Ca6Pd2O (P21/c) | r²SCAN | Ca 3d partial density of states at the Fermi level per eV per Ca atom: 0.30 | Pd 4d partial density of states at the Fermi level per eV per Pd atom: 0.051 | O 2p partial density of states at the Fermi level per eV per O atom: 0.042
rubidium yttrium copper antimonide RbYCu2Sb2 (P-3m1) | r²SCAN+rVV10 | Y 4d partial density of states at the Fermi level per eV per Y atom: 0.54 | Cu 3d partial density of states at the Fermi level per eV per Cu atom: 0.042 | Sb 5s partial density of states at the Fermi level per eV per Sb atom: 0.009 | Sb 5p partial density of states at the Fermi level per eV per Sb atom: 0.16
TiTaMn2 (P4/mmm) | r²SCAN | Ti 3d partial density of states at the Fermi level per eV per Ti atom: 0.28 | Ta 5d partial density of states at the Fermi level per eV per Ta atom: 0.19 | Mn 3d partial density of states at the Fermi level per eV per Mn atom: 0.61
lutetium osmium silicide LuOs2Si2 (I4/mmm) | r²SCAN | Lu 5d partial density of states at the Fermi level per eV per Lu atom: 0.59 | Lu 4f partial density of states at the Fermi level per eV per Lu atom: 0.003 | Os 5d partial density of states at the Fermi level per eV per Os atom: 0.73 | Si 3p partial density of states at the Fermi level per eV per Si atom: 0.14
TaNi9Sn2 intermetallic (P4/mmm) | r²SCAN | Ta 5d partial density of states at the Fermi level per eV per Ta atom: 0.21 | Ni 3d partial density of states at the Fermi level per eV per Ni atom: 0.31 | Sn 5s partial density of states at the Fermi level per eV per Sn atom: 0.003 | Sn 5p partial density of states at the Fermi level per eV per Sn atom: 0.30
La4SnAsSe2 (P2/m) | r²SCAN+rVV10 | La 5d partial density of states at the Fermi level per eV per La atom: 0.43 | La 4f partial density of states at the Fermi level per eV per La atom: 0.072 | Sn 5s partial density of states at the Fermi level per eV per Sn atom: 0.001 | Sn 5p partial density of states at the Fermi level per eV per Sn atom: 0.18 | As 4s partial density of states at the Fermi level per eV per As atom: 0.001 | As 4p partial density of states at the Fermi level per eV per As atom: 0.056
La4Sb2AsS (P2/m) | r²SCAN+rVV10 | La 5d partial density of states at the Fermi level per eV per La atom: 0.42 | La 4f partial density of states at the Fermi level per eV per La atom: 0.065 | Sb 5s partial density of states at the Fermi level per eV per Sb atom: 0.001 | Sb 5p partial density of states at the Fermi level per eV per Sb atom: 0.084 | As 4s partial density of states at the Fermi level per eV per As atom: 0.002 | As 4p partial density of states at the Fermi level per eV per As atom: 0.067
Ca2NiIrN2 (P42/mnm) | r²SCAN | Ca 3d partial density of states at the Fermi level per eV per Ca atom: 0.19 | Ni 3d partial density of states at the Fermi level per eV per Ni atom: 0.32 | Ir 5d partial density of states at the Fermi level per eV per Ir atom: 0.82 | N 2p partial density of states at the Fermi level per eV per N atom: 0.29
Ru4InSn6 (I-42m) | r²SCAN | Ru 4d partial density of states at the Fermi level per eV per Ru atom: 0.98 | In 5s partial density of states at the Fermi level per eV per In atom: 0.054 | In 5p partial density of states at the Fermi level per eV per In atom: 0.19 | Sn 5s partial density of states at the Fermi level per eV per Sn atom: 0.045 | Sn 5p partial density of states at the Fermi level per eV per Sn atom: 0.24
Sr3Pd7Sb2 (P2/m) | r²SCAN | Sr 4d partial density of states at the Fermi level per eV per Sr atom: 0.28 | Pd 4d partial density of states at the Fermi level per eV per Pd atom: 0.18 | Sb 5s partial density of states at the Fermi level per eV per Sb atom: 0.060 | Sb 5p partial density of states at the Fermi level per eV per Sb atom: 0.46
HfMo7 intermetallic (Im-3m) | r²SCAN | Hf 5d partial density of states at the Fermi level per eV per Hf atom: 0.21 | Mo 4d partial density of states at the Fermi level per eV per Mo atom: 0.42
Rh2AuIn4 intermetallic (R-3m) | r²SCAN | Rh 4d partial density of states at the Fermi level per eV per Rh atom: 0.45 | Au 5d partial density of states at the Fermi level per eV per Au atom: 0.056 | In 5s partial density of states at the Fermi level per eV per In atom: 0.066 | In 5p partial density of states at the Fermi level per eV per In atom: 0.36
lithium samarium germanide Li2Sm2Ge3 (Cmcm) | r²SCAN | Sm 5d partial density of states at the Fermi level per eV per Sm atom: 0.33 | Ge 4s partial density of states at the Fermi level per eV per Ge atom: 0.009 | Ge 4p partial density of states at the Fermi level per eV per Ge atom: 0.16
Zr2Pt4Al3 intermetallic (Cmce) | r²SCAN | Zr 4d partial density of states at the Fermi level per eV per Zr atom: 1.04 | Pt 5d partial density of states at the Fermi level per eV per Pt atom: 0.26 | Al 3p partial density of states at the Fermi level per eV per Al atom: 0.30
LaGa4Al intermetallic (Cmcm) | r²SCAN | La 5d partial density of states at the Fermi level per eV per La atom: 0.48 | La 4f partial density of states at the Fermi level per eV per La atom: 0.15 | Ga 4s partial density of states at the Fermi level per eV per Ga atom: 0.081 | Ga 4p partial density of states at the Fermi level per eV per Ga atom: 0.27 | Al 3p partial density of states at the Fermi level per eV per Al atom: 0.15
Yb2Pt intermetallic (Pnma) | r²SCAN | Yb 5d partial density of states at the Fermi level per eV per Yb atom: 0.26 | Yb 4f partial density of states at the Fermi level per eV per Yb atom: 0.62 | Pt 5d partial density of states at the Fermi level per eV per Pt atom: 0.10
CuInPoSe (I212121) | r²SCAN+rVV10 | Cu 3d partial density of states at the Fermi level per eV per Cu atom: 0.005 | In 5s partial density of states at the Fermi level per eV per In atom: 0.00 | In 5p partial density of states at the Fermi level per eV per In atom: 0.00 | Po 6p partial density of states at the Fermi level per eV per Po atom: 0.007 | Se 4p partial density of states at the Fermi level per eV per Se atom: 0.004
BaCaAu4Sn2 intermetallic (R-3m) | r²SCAN | Ba 5d partial density of states at the Fermi level per eV per Ba atom: 0.61 | Ca 3d partial density of states at the Fermi level per eV per Ca atom: 0.29 | Au 5d partial density of states at the Fermi level per eV per Au atom: 0.086 | Sn 5s partial density of states at the Fermi level per eV per Sn atom: 0.038 | Sn 5p partial density of states at the Fermi level per eV per Sn atom: 0.69
manganese nickel antimonide Mn2NiSb6 (P-31m) | r²SCAN | Mn 3d partial density of states at the Fermi level per eV per Mn atom: 0.40 | Ni 3d partial density of states at the Fermi level per eV per Ni atom: 0.45 | Sb 5s partial density of states at the Fermi level per eV per Sb atom: 0.039 | Sb 5p partial density of states at the Fermi level per eV per Sb atom: 0.36
V6Cr2Al intermetallic (C2/m) | r²SCAN | V 3d partial density of states at the Fermi level per eV per V atom: 0.81 | Cr 3d partial density of states at the Fermi level per eV per Cr atom: 0.66 | Al 3p partial density of states at the Fermi level per eV per Al atom: 0.37
MgWIr2 (P4/mmm) | r²SCAN | W 5d partial density of states at the Fermi level per eV per W atom: 0.68 | Ir 5d partial density of states at the Fermi level per eV per Ir atom: 0.42
lanthanum palladium antimonide La6PdSb2 (P-62m) | r²SCAN+rVV10 | La 5d partial density of states at the Fermi level per eV per La atom: 0.85 | La 4f partial density of states at the Fermi level per eV per La atom: 0.084 | Pd 4d partial density of states at the Fermi level per eV per Pd atom: 0.098 | Sb 5s partial density of states at the Fermi level per eV per Sb atom: 0.016 | Sb 5p partial density of states at the Fermi level per eV per Sb atom: 0.13
MoRhPt intermetallic (I4mm) | r²SCAN | Mo 4d partial density of states at the Fermi level per eV per Mo atom: 0.85 | Rh 4d partial density of states at the Fermi level per eV per Rh atom: 0.69 | Pt 5d partial density of states at the Fermi level per eV per Pt atom: 0.39
HgIn8 intermetallic (I4/mmm) | r²SCAN | Hg 5d partial density of states at the Fermi level per eV per Hg atom: 0.020 | In 5s partial density of states at the Fermi level per eV per In atom: 0.13 | In 5p partial density of states at the Fermi level per eV per In atom: 0.31